Calculated properties

MoSeTe, sheet, two layers, turned 180°, Se over Te by PBE+D3(BJ) -> adhesion energy between the two layers 0.370 J m-2
Mn₂FeCoPt₂Ni₂ (P4mm), superlattice with 1/1 periodicity by GGA-PBEsol -> mean density of states in a window of roughly ±0.4 eV centred on E_F 1.074 states/eV per atom, spin polarization P close to the Fermi level -33.42 %, maximum atom-resolved spin moment 3.378 μB
HfSTe, ultrathin sheet, bilayer, one layer rotated by 180°, Te directly above Te by PBE+D3(BJ) -> mean density of states in a window of roughly ±0.2 eV centred on E_F 0.227 states/eV per atom, adhesion energy between the two layers 0.397 J m-2
GST-124 (GeSb₂Te₄), ultrathin sheet by r²SCAN (remark: doubtful: it includes the strain energy of another functional's geometry) -> formation energy from the elements -0.08 eV atom⁻¹
BiSbSeTe₂, ultrathin sheet, two monolayers stacked with a 180° twist, tellurium above antimony by LDA -> theoretical E_g^dir 0.573 eV
Nb₂Mo₃W₃ (R3̄m), superlattice with 1/1 periodicity by PET-OMat-S (machine-learned potential) -> V/N 16.5 Å³ per atom
CdMnS₂ (P3m1) by AM05 (remark: doubtful: it includes the strain energy of another functional's geometry) -> formation energy from the elements -0.44 eV atom⁻¹
Al₂SbAs (Pmm2), superlattice with 3/3 periodicity by PET-MAD-S 1.6 (machine-learned potential) -> formation energy from the elements -0.41 eV atom⁻¹
Ag₂CuAuPd₂Sn₂ (Pm), superlattice with 2/2 periodicity by GGA-PBE (remark: doubtful: it includes the strain energy of another functional's geometry) -> formation energy from the elements -0.16 eV atom⁻¹
Nb3Hg (Pm-3n) by SevenNet-0 (machine-learned potential) -> G_VRH 43.32 GPa, aggregate Young's modulus Y (VRH) 120.2 GPa, elastic modulus C11 260.0 GPa, elastic modulus C12 137.5 GPa, elastic modulus C44 34.25 GPa, highest Γ-point phonon frequency of the simulation cell 171.0 cm^-1
PbZnO2 (P4mm) by rev-vdW-DF2 (remark: doubtful) -> directional harmonic mean hole mass ⟨1/m_h*⟩⁻¹ 0.870 m_0
Ca₄AsPO (I4mm), superlattice with 1/1 periodicity by MACE-MPA-0 (machine-learned potential) -> formation energy from the elements -1.73 eV atom⁻¹